Computed values

GaMnGe in P4/nmm, (001) in-plane biaxial strain of -2% | r²SCAN | theoretical band gap 0.00 eV
Ir4Mn in C2/m, at 2 GPa | PBEsol+SOC | magnetic moment 0.00 μB per atom
Ag2Lu in P6/mmm | r2SCAN+SOC | density of states within about 0.2 eV of the Fermi level 0.597 states/eV per atom | mean Fermi velocity 6.060 10⁵ m/s
VTi3C2P2 in P-3m1, under uniaxial strain of +2.4% in the [0001] direction | r2SCAN+D3(BJ) | volume 12.1 Å³ per atom
SnInAu in R3m | MS-PBEl (remark: doubtful) | mean Fermi velocity 10.77 10⁵ m/s
cubic perovskite lead titanate | r2SCAN+rVV10 (remark: doubtful) | electron effective mass 0.71 electron masses
Sn4Zn4Ca2SrBa in C2/m | SCAN | theoretical band gap 0.00 eV
In5NiY3 in P-62m | r²SCAN | volume 23.5 Å³ per atom